With r²SCAN+rVV10, we obtain for orthorhombic CuSi₂P₃ in Imm2 a magnetic moment per atom of 0.00 Bohr magnetons per atom.